{"formula": "GaZn3LuO6", "sg": "R3m, #160", "xc": "r²SCAN shifted to the HSE06 gap", "direct absorption onset at α = 1 μm⁻¹ [eV]": 3.31, "theoretical onset–gap separation (E_onset − E_gap) [eV]": 0.03, "direct absorption onset at α = 10 μm⁻¹ [eV]": 4.75, "α at 589 nm (direct transitions only) [per μm]": 0.00, "theoretical maximum power conversion efficiency of a 0.5 μm thick solar cell from direct absorption [%]": 2.1}
{"formula": "KBiW2O8 (potassium bismuth tungstate)", "sg": "C2/c, #15", "xc": "r²SCAN shifted to the HSE06 gap", "direct absorption onset at α = 1 μm⁻¹ [eV]": 3.98, "theoretical onset–gap separation (E_onset − E_gap) [eV]": 0.08, "direct absorption onset at α = 10 μm⁻¹ [eV]": 4.43, "α at 589 nm (direct transitions only) [per μm]": 0.00, "theoretical maximum power conversion efficiency of a 0.5 μm thick solar cell from direct absorption [%]": 0.0}
{"formula": "Dy2O3 (dysprosium oxide)", "sg": "R-3c, #167", "xc": "r²SCAN shifted to the HSE06 gap", "remark": "4f levels left out", "direct absorption onset at α = 1 μm⁻¹ [eV]": 6.02, "theoretical onset–gap separation (E_onset − E_gap) [eV]": 0.21, "direct absorption onset at α = 10 μm⁻¹ [eV]": 6.39, "α at 589 nm (direct transitions only) [per μm]": 0.00, "theoretical maximum power conversion efficiency of a 0.5 μm thick solar cell from direct absorption [%]": 0.0}
{"formula": "C10H12O4N2", "sg": "P-1, #2", "xc": "r²SCAN+rVV10 shifted to the HSE06 gap", "direct absorption onset at α = 1 μm⁻¹ [eV]": 5.22, "theoretical onset–gap separation (E_onset − E_gap) [eV]": 0.01, "direct absorption onset at α = 10 μm⁻¹ [eV]": 5.29, "α at 589 nm (direct transitions only) [per μm]": 0.00, "theoretical maximum power conversion efficiency of a 0.5 μm thick solar cell from direct absorption [%]": 0.0}
{"formula": "Ca2SeS", "sg": "P4/mmm, #123", "xc": "r²SCAN shifted to the HSE06 gap", "direct absorption onset at α = 1 μm⁻¹ [eV]": 4.04, "theoretical onset–gap separation (E_onset − E_gap) [eV]": 0.87, "direct absorption onset at α = 10 μm⁻¹ [eV]": 4.15, "α at 589 nm (direct transitions only) [per μm]": 0.00, "theoretical maximum power conversion efficiency of a 0.5 μm thick solar cell from direct absorption [%]": 0.4}
{"formula": "Na2Rb3Cl3F2", "sg": "I4/mmm, #139", "xc": "r²SCAN+rVV10 shifted to the HSE06 gap", "direct absorption onset at α = 1 μm⁻¹ [eV]": 6.51, "theoretical onset–gap separation (E_onset − E_gap) [eV]": 0.27, "direct absorption onset at α = 10 μm⁻¹ [eV]": 7.40, "α at 589 nm (direct transitions only) [per μm]": 0.00, "theoretical maximum power conversion efficiency of a 0.5 μm thick solar cell from direct absorption [%]": 0.0}
{"formula": "LuOI (lutetium oxyiodide)", "sg": "P4/nmm, #129", "xc": "r²SCAN+rVV10 shifted to the HSE06 gap", "direct absorption onset at α = 1 μm⁻¹ [eV]": 4.94, "theoretical onset–gap separation (E_onset − E_gap) [eV]": 0.74, "direct absorption onset at α = 10 μm⁻¹ [eV]": 5.24, "α at 589 nm (direct transitions only) [per μm]": 0.00, "theoretical maximum power conversion efficiency of a 0.5 μm thick solar cell from direct absorption [%]": 0.0}
{"formula": "Cs2TlMg2Br7", "sg": "I4/mmm", "xc": "r²SCAN+rVV10 shifted to the HSE06 gap", "direct absorption onset at α = 1 μm⁻¹ [eV]": 4.99, "theoretical onset–gap separation (E_onset − E_gap) [eV]": 0.49, "direct absorption onset at α = 10 μm⁻¹ [eV]": 5.44, "α at 589 nm (direct transitions only) [per μm]": 0.00, "theoretical maximum power conversion efficiency of a 0.5 μm thick solar cell from direct absorption [%]": 0.0}
{"formula": "ZnCs2Ge2O6", "sg": "C222_1, #20", "xc": "r²SCAN shifted to the HSE06 gap", "direct absorption onset at α = 1 μm⁻¹ [eV]": 5.00, "theoretical onset–gap separation (E_onset − E_gap) [eV]": 0.10, "direct absorption onset at α = 10 μm⁻¹ [eV]": 6.00, "α at 589 nm (direct transitions only) [per μm]": 0.00, "theoretical maximum power conversion efficiency of a 0.5 μm thick solar cell from direct absorption [%]": 0.0}
{"formula": "InBrCl4", "sg": "C2/c", "xc": "r²SCAN+rVV10 shifted to the HSE06 gap", "direct absorption onset at α = 1 μm⁻¹ [eV]": 3.98, "theoretical onset–gap separation (E_onset − E_gap) [eV]": 0.20, "direct absorption onset at α = 10 μm⁻¹ [eV]": 4.29, "α at 589 nm (direct transitions only) [per μm]": 0.00, "theoretical maximum power conversion efficiency of a 0.5 μm thick solar cell from direct absorption [%]": 0.0}
{"formula": "Tl2CeU3O12", "sg": "R-3m", "xc": "r²SCAN shifted to the HSE06 gap+SOC", "direct absorption onset at α = 1 μm⁻¹ [eV]": 3.33, "theoretical onset–gap separation (E_onset − E_gap) [eV]": 0.14, "direct absorption onset at α = 10 μm⁻¹ [eV]": 3.87, "α at 589 nm (direct transitions only) [per μm]": 0.00, "theoretical maximum power conversion efficiency of a 0.5 μm thick solar cell from direct absorption [%]": 2.2}
{"formula": "Na2CuPS4", "sg": "I-4", "xc": "r²SCAN shifted to the HSE06 gap", "direct absorption onset at α = 1 μm⁻¹ [eV]": 3.46, "theoretical onset–gap separation (E_onset − E_gap) [eV]": 0.08, "direct absorption onset at α = 10 μm⁻¹ [eV]": 3.60, "α at 589 nm (direct transitions only) [per μm]": 0.00, "theoretical maximum power conversion efficiency of a 0.5 μm thick solar cell from direct absorption [%]": 1.4}
{"formula": "SrWF5", "sg": "C2/c", "xc": "r²SCAN+U shifted to the HSE06 gap", "direct absorption onset at α = 1 μm⁻¹ [eV]": 4.78, "theoretical onset–gap separation (E_onset − E_gap) [eV]": 1.63, "direct absorption onset at α = 10 μm⁻¹ [eV]": 8.13, "α at 589 nm (direct transitions only) [per μm]": 0.00, "theoretical maximum power conversion efficiency of a 0.5 μm thick solar cell from direct absorption [%]": 0.0}
{"formula": "Pr2ZnGeO6", "sg": "R-3", "xc": "r²SCAN shifted to the HSE06 gap", "remark": "4f levels left out", "direct absorption onset at α = 1 μm⁻¹ [eV]": 5.78, "theoretical onset–gap separation (E_onset − E_gap) [eV]": 0.46, "direct absorption onset at α = 10 μm⁻¹ [eV]": 6.24, "α at 589 nm (direct transitions only) [per μm]": 0.00, "theoretical maximum power conversion efficiency of a 0.5 μm thick solar cell from direct absorption [%]": 0.0}
{"formula": "AuK5F8", "sg": "I-4, #82", "xc": "r²SCAN shifted to the HSE06 gap", "direct absorption onset at α = 1 μm⁻¹ [eV]": 3.88, "theoretical onset–gap separation (E_onset − E_gap) [eV]": 0.09, "direct absorption onset at α = 10 μm⁻¹ [eV]": 6.57, "α at 589 nm (direct transitions only) [per μm]": 0.00, "theoretical maximum power conversion efficiency of a 0.5 μm thick solar cell from direct absorption [%]": 0.1}
{"formula": "SrGeO4H2", "sg": "I-42d", "xc": "r²SCAN shifted to the HSE06 gap", "direct absorption onset at α = 1 μm⁻¹ [eV]": 6.26, "theoretical onset–gap separation (E_onset − E_gap) [eV]": 0.09, "direct absorption onset at α = 10 μm⁻¹ [eV]": 6.86, "α at 589 nm (direct transitions only) [per μm]": 0.00, "theoretical maximum power conversion efficiency of a 0.5 μm thick solar cell from direct absorption [%]": 0.0}
{"formula": "moganite (silica)", "xc": "r²SCAN shifted to the HSE06 gap", "direct absorption onset at α = 1 μm⁻¹ [eV]": 9.21, "theoretical onset–gap separation (E_onset − E_gap) [eV]": 1.44, "direct absorption onset at α = 10 μm⁻¹ [eV]": 9.56, "α at 589 nm (direct transitions only) [per μm]": 0.00, "theoretical maximum power conversion efficiency of a 0.5 μm thick solar cell from direct absorption [%]": 0.0}
{"formula": "KRb3Cs2H6", "sg": "C2/m, #12", "xc": "r²SCAN+rVV10 shifted to the HSE06 gap", "direct absorption onset at α = 1 μm⁻¹ [eV]": 3.61, "theoretical onset–gap separation (E_onset − E_gap) [eV]": 0.02, "direct absorption onset at α = 10 μm⁻¹ [eV]": 4.01, "α at 589 nm (direct transitions only) [per μm]": 0.00, "theoretical maximum power conversion efficiency of a 0.5 μm thick solar cell from direct absorption [%]": 0.8}
{"formula": "Sr6CdHfB6O18", "sg": "R-3, #148", "xc": "r²SCAN shifted to the HSE06 gap", "direct absorption onset at α = 1 μm⁻¹ [eV]": 6.59, "theoretical onset–gap separation (E_onset − E_gap) [eV]": 0.58, "direct absorption onset at α = 10 μm⁻¹ [eV]": 6.78, "α at 589 nm (direct transitions only) [per μm]": 0.00, "theoretical maximum power conversion efficiency of a 0.5 μm thick solar cell from direct absorption [%]": 0.0}
{"formula": "AgC3N2H6S", "sg": "P-1", "xc": "r²SCAN+rVV10 shifted to the HSE06 gap", "direct absorption onset at α = 1 μm⁻¹ [eV]": 4.75, "theoretical onset–gap separation (E_onset − E_gap) [eV]": 0.34, "direct absorption onset at α = 10 μm⁻¹ [eV]": 5.00, "α at 589 nm (direct transitions only) [per μm]": 0.00, "theoretical maximum power conversion efficiency of a 0.5 μm thick solar cell from direct absorption [%]": 0.0}
{"formula": "PuRb2Cs3O6", "sg": "C2/m, #12", "xc": "r²SCAN shifted to the HSE06 gap", "direct absorption onset at α = 1 μm⁻¹ [eV]": 3.50, "theoretical onset–gap separation (E_onset − E_gap) [eV]": 0.09, "direct absorption onset at α = 10 μm⁻¹ [eV]": 3.59, "α at 589 nm (direct transitions only) [per μm]": 0.00, "theoretical maximum power conversion efficiency of a 0.5 μm thick solar cell from direct absorption [%]": 1.3}
{"formula": "Sn2NiF6", "sg": "P-3, #147", "xc": "r²SCAN+U+rVV10 shifted to the HSE06 gap", "direct absorption onset at α = 1 μm⁻¹ [eV]": 4.82, "theoretical onset–gap separation (E_onset − E_gap) [eV]": 0.11, "direct absorption onset at α = 10 μm⁻¹ [eV]": 4.92, "α at 589 nm (direct transitions only) [per μm]": 0.00, "theoretical maximum power conversion efficiency of a 0.5 μm thick solar cell from direct absorption [%]": 0.0}
{"formula": "ThSrNa2O4", "sg": "P2/m, #10", "xc": "r²SCAN shifted to the HSE06 gap", "direct absorption onset at α = 1 μm⁻¹ [eV]": 5.16, "theoretical onset–gap separation (E_onset − E_gap) [eV]": 0.32, "direct absorption onset at α = 10 μm⁻¹ [eV]": 6.02, "α at 589 nm (direct transitions only) [per μm]": 0.00, "theoretical maximum power conversion efficiency of a 0.5 μm thick solar cell from direct absorption [%]": 0.0}
{"formula": "CsTl2TaO4", "sg": "Imm2", "xc": "r²SCAN shifted to the HSE06 gap", "direct absorption onset at α = 1 μm⁻¹ [eV]": 4.01, "theoretical onset–gap separation (E_onset − E_gap) [eV]": 0.03, "direct absorption onset at α = 10 μm⁻¹ [eV]": 4.53, "α at 589 nm (direct transitions only) [per μm]": 0.00, "theoretical maximum power conversion efficiency of a 0.5 μm thick solar cell from direct absorption [%]": 0.0}